Computed values

[DFT (r2SCAN)] TiPtSi (space group #62): volume = 14.8 Å³ per atom
[r2SCAN+U] La3VO6 (space group Cmc21): volume = 16.0 Å³ per atom
[DFT (r2SCAN)] VNbGaC (space group #194), random substitutional alloy: volume = 13.2 Å³ per atom
[r2SCAN+U] YVxAl1−xO3 (x = 0.5) (space group #62), random substitutional alloy: volume = 10.8 Å³ per atom